At the r²SCAN+U level, RbPuBr3 (#62) shows a nearest neighbours (Pu–Br) of 3.01 Å and a nearest neighbours (Rb–Br) of 3.37 Å.
At the r²SCAN+rVV10 level, Cs2RbTlO3 (#12) shows a hole mass (at 2° from a) of 3.0 m_e, a hole mass (at 2° from the normal to the ab plane) of 6.5 m_e and a hole mass (along b) of 7.0 m_e.